Within r2SCAN+rVV10, HgNp2I6 in P-31m is found to have a nearest neighbours (Np–I) of 3.12 Å and a nearest neighbours (Hg–I) of 3.60 Å. Within r2SCAN+U, Li2Tl3MoF9 in P-3m1 is found to have a nearest neighbours (Li–F) of 1.93 Å, a nearest neighbours (Mo–F) of 1.97 Å and a nearest neighbours (Tl–F) of 2.70 Å. GdCI in C2/m was studied in r2SCAN+rVV10, where its nearest neighbours (C–C) equals 1.32 Å, its nearest neighbours (Gd–C) equals 2.37 Å and its nearest neighbours (Gd–I) equals 3.12 Å. Within r2SCAN+rVV10, PF5 in P63/mmc is found to have a nearest neighbours (P–F) of 1.54 Å. Ru2ZrIn in P4/mmm was studied in r²SCAN, where its nearest neighbours (Ru–In) equals 2.79 Å and its nearest neighbours (Ru–Zr) equals 2.79 Å. Within r²SCAN, CaB9N in R-3m is found to have a nearest neighbours (B–N) of 1.51 Å, a nearest neighbours (B–B) of 1.72 Å and a nearest neighbours (Ca–N) of 2.24 Å. Within r²SCAN, YMg7Ni5 in Imm2 is found to have a nearest neighbours (Ni–Ni) of 2.54 Å, a nearest neighbours (Mg–Ni) of 2.56 Å, a nearest neighbours (Mg–Mg) of 2.72 Å and a nearest neighbours (Y–Mg) of 2.84 Å. RaSr3Br8 in I4/mmm was studied in r2SCAN+rVV10, where its nearest neighbours (Sr–Br) equals 3.21 Å and its nearest neighbours (Ra–Br) equals 3.34 Å.